α-quartz silica in P3_221, trigonal, Sn on the Si site (SnSi), charge -1, spin 1/2, about C1 symmetry, nucleus: O with 1 Si at 1.59 Å and 1 Sn at 2.07 Å, 2.07 Å from the atom with the most spin / hybrid DFT (HSE06) (remark: a lower, rearranged state exists) / ¹⁷O A-tensor eigenvalue of smallest magnitude -85.4 MHz / ¹⁷O A-tensor eigenvalue of intermediate magnitude -85.7 MHz / oxygen-17 hyperfine interaction tensor eigenvalue farthest from zero -180 MHz / core-polarization contribution to the ¹⁷O isotropic hyperfine coupling constant 24.9 MHz
MoO2I2 adsorbed on Si-terminated Mo5Si3(110) / rev-vdW-DF2 / longest intra-adsorbate Mo-O bond length 2.23 Å
(10-10) face of AlN whose topmost Al atoms each carry one NH2 and whose topmost N atoms each carry one H, band of the scissor of NH2 bonded to Al (4 modes per cell) at the reacting site before the step N-H* + Hf(NMe2)4 → N-Hf(NMe2)3* + HNMe2, 0.9 nm² cell / DFT (PBEsol) (remark: not checked against measurements; rough, from few k-points) / I_IR per cell (in-plane, x + y) 8.3 km/mol
amorphous Al2O3 between Mo(110) electrodes with 6.2 more O per nm², model's only Mo atom bonded to five Mo and three O in the electrode in a stack / PBEsol on r2SCAN geometries (remark: atoms' shifts narrowly missed their lab check; one small model of the interface; the stack has a lower, rebuilt form) / Mo 3d XPS chemical shift in the initial-state picture, measured from the mean line position inside the electrode 0.68 eV
gas-phase reaction BMe2(NHEt) → BMe2(NH2) + C2H4 / CCSD(T)//PBE0-D3(BJ) (remark: not checked against measurements) / enthalpy of activation at 298 K (one step) 355.6 kJ mol⁻¹
In-Ga-Zn oxide (amorphous, 2:1:1 metal atomic ratio), O atom (bonded to 3 In at 2.08 to 2.14 Å), defect-free, quenched sample 1 / LAK on r2SCAN geometries (remark: such values missed their lab check; a learned potential made the glass) / C_Q(¹⁷O) 5.13 MHz
slab model of the orthorhombic Pca21 Hf0.5Zr0.5O2 (001) surface (free-standing, 8 cation layers), polar axis c, Hf and Zr in alternate planes, bare, faces named by its polarization as cut / PBEsol on r2SCAN+rVV10 geometries (remark: not checked against measurements) / total energy of the corresponding bulk phase relative to the bulk m-phase (P21/c) 55.8 meV per cation
isolated Al⁰–Rb⁰ atom pair, lowest electronic state found, head-on collision, by centre-of-mass energy / scalar-relativistic ωB97M-V (remark: not checked against measurements) / internuclear separation at closest approach for E = 1 eV 2.378 Å / internuclear separation at closest approach for E = 3 eV 2.068 Å / internuclear separation at closest approach for E = 10 eV 1.677 Å / internuclear separation at closest approach for E = 30 eV 1.353 Å / internuclear separation at closest approach for E = 100 eV 1.014 Å / internuclear separation at closest approach for E = 300 eV 0.729 Å
gaseous W(CO)3(PH3)⁻, doublet, anion of: tricarbonyl(phosphine)tungsten / ωB97X-D3(BJ) / smallest tungsten–carbon internuclear separation (central atom to ligand) 1.921 Å / maximum centre-to-ligand W–C distance 1.995 Å / tungsten–phosphorus distance 2.412 Å / smallest C–W–C bond angle 84 degrees / ∠(C–W–C)_max 91 degrees / smallest C–W–P valence angle 91 degrees
breaking of the silicon-silicon bond in SiH2(OH)-SiH2SiH3 (a molecular model of silicon) by the HF2⁻ ion in water, 3 further explicit waters, etchant at 1 mol/L, associative path / ωB97M-V/C-PCM//B3LYP-D4 (remark: this method missed its lab check; the change with temperature is unreliable) / common logarithm of the transition-state theory (TST) rate per bond per second in 1 molar etchant at 80 °C 3.5
polar orthorhombic (Pca21) HfO2 with Pb on 9.38% of the cation sites and compensating vacancies on 4.69% of the O sites, stress-free, one quasi-random Hf29Pb3O61 cell, lowest unconstrained path found for polarization reversal in 32 formula units / DFT (PBEsol) (remark: not checked against measurements) / energy barrier to polarisation reversal, ΔE_b 50.4 meV per formula unit
3C-SiC in F-43m, Zn on C's site, charge +4, Zn relaxed off the site, like an interstitial beside a vacancy, no free-carrier scattering / HSE06 (partly with r2SCAN force constants) + T-matrix and Boltzmann transport (remark: the same calculation in r2SCAN missed its lab check on dopants that give free carriers; the defect's scattering is probably a little low; may not be converged in the phonon mesh; rough, as it's largely extrapolated to long waves; from a small supercell, whose images affect the defect strongly) / phonon thermal conductivity at 300 K and a defect density of 1 × 10²¹ cm⁻³ 60.3 W/(m K)
dissociation of adsorbed CH2N into adsorbed CH2 and an adsorbed N atom on Si-terminated MnP-type RhSi(011) (axes b < a < c) / RPBE//rev-vdW-DF2 / E_a from the adsorbed reactant 2.22 eV
reduced-density amorphous InGaZnO4 (ρ = 5.53 g cm⁻³), O atom (bonded to 1 In, 2 Ga and 1 Zn; to 1 In, 1 Ga and 1 Zn without the defect; 2.29 Å from the defect) at interstitial H (charge -1; as a hydroxyl; nearest metals Ga at 2.4 Å, Zn at 2.5 Å, Ga at 2.7 Å, In at 2.9 Å and Zn at 3.0 Å) / LAK on r2SCAN geometries (remark: such values missed their lab check; a learned potential made the glass; metals trap two of the electrons, and in HSE06 such forms are almost never as stable as charge +1; includes a lasting rearrangement of the glass) / C_Q(¹⁷O) -4.05 MHz
Si nitride Si-N scission by H2SO4 (Si(NHSiH3)3-NH2 cluster, aqueous phase), 3 further explicit waters, etchant at 1 mol/L, its parts already together, associative path / LC-ωPBE-D3(BJ)/SMD//B3LYP-D4 (remark: this method missed its lab check) / G_rel of the reactant complex (RC) at 25 °C, with the infinitely separated reactants set to zero -36.3 kJ mol⁻¹ / G(first intermediate, adduct) − G(separated reactants) at 25 °C -17.5 kJ mol⁻¹ / TS2 free energy vs. free reactants (2 H transfers, 25 °C) -11.7 kJ mol⁻¹ / G(INT2, adduct) − G(separated reactants) at 25 °C -47.2 kJ mol⁻¹ / ΔG‡ for Si-N bond cleavage via TS3 measured from the separated reactants at 25 °C -16.5 kJ mol⁻¹ / relative Gibbs energy of the post-reaction complex (25 °C, separated reactants as zero) -91.5 kJ mol⁻¹
In2O3 (amorphous), O atom (of a hydroxyl; neighbours In at 2.20 Å (which has 6 O), In at 2.21 Å (5 O), In at 2.36 Å (5 O); H at 0.989 Å; 0.99 Å from the defect) at interstitial H (charge -1; as a hydroxyl; nearest metals In at 2.2 Å, In at 2.4 Å, In at 2.5 Å, In at 3.0 Å and In at 3.4 Å) / HSE06 on r2SCAN geometries (remark: such values missed their lab check; a learned potential made the glass; it may ionize in a larger cell; metals trap two of the electrons, and in HSE06 such forms are almost never as stable as charge +1) / C_Q(¹⁷O) -4.48 MHz / EFG tensor asymmetry 0.51